Computed values

RuPdGeSi (Pmn21) by SevenNet-l3i5 (machine-learned potential) => lowest optical phonon at the zone centre (negative if imaginary) 78.95 cm⁻¹
3R beta-CuCNS (R3m), Se substituting for Cu, 1 in 16 by r2SCAN+D3(BJ)-ATM => substitution energy 2.5 eV
TaMoN2 (P-3m1), (11-20) face, d_slab = 5.7 Å by r2SCAN meta-GGA => mean distance to the nearest neighbour 2.070 Å, distance between the film's outermost nuclei 4.075 Å, shortest distance between two atoms 2.027 Å
LuGe2TaO8 (I-4), N_O center (site 2 of 2), 1 out of 16 by DFT (PBEsol) => calculated gap between filled and empty levels 0.785 eV